DFT results

ScCr2Si2 (I4/mmm)
functional: DFT (r2SCAN)
shear modulus: 61 GPa
Young's modulus E: 153 GPa